Computed values

diffusion of Ti along the Σ11 (113)[1-10] symmetric tilt GB in fcc Al by r2SCAN (remark: this method missed its lab check) => Ti–V pair migration energy along [1-10] (Al sites) 1.14 eV, Ti–V pair migration energy along [33-2] (Al sites) 1.79 eV